Crystal  Symmetry  Functional  Result
Sc2RuGe  P4/mmm  r2SCAN  CIE 1976 lightness 78; CIELAB red-green coordinate a* 1; b* (CIELAB color) 4; C* 5
Rb3H2I3  #2  r2SCAN+rVV10 shifted to the HSE06 gap  n (λ = 589 nm, E at 29° to a) 1.77; n (λ = 589 nm, E at 36° to c) 1.78; RI at 589 nm (vibration direction 44° from b) 1.80